WC run on Ga2Ti [No. 65], +2.4% strain applied along the [010] axis finished: DOS within ~0.2 eV of EF = 0.447 states/eV per atom
LAK run on SSc2Si [No. 166] finished: DOS within ~0.2 eV of EF = 0.235 states/eV per atom, average electron speed at the Fermi level = 5.138 10⁵ m/s
AM05 run on Bi2FeO6Ru [No. 166] finished: DOS within ~0.2 eV of EF = 0.362 states/eV per atom, spin polarisation in the vicinity of the Fermi level = -92.90 %, maximum atom-resolved spin moment = 3.719 μ_B
SevenNet-0 (machine-learned potential) run on ZrTa4 [Fmmm] (remark: doubtful: it relaxed to a cell whose proportions differ from the given one's by over 8%) finished: volume per atom = 19.1 Å3/atom
r2SCAN+D3(BJ) run on C8H10Se4 [No. 4] finished: hole effective mass (harmonic mean over directions) = 1.712 m_e
DFT (LDA) run on AuHfPd [No. 107] finished: DOS within ~0.2 eV of EF = 0.366 states/eV per atom, average electron speed at the Fermi level = 5.608 10⁵ m/s
DFT-PBEsol run on Co2CrCuN [No. 123] (remark: without LO-TO splitting) finished: ω_max(Γ) = 644 cm-1
SG4 run on IrTa9 [No. 12] finished: DOS within ~0.2 eV of EF = 0.910 states/eV per atom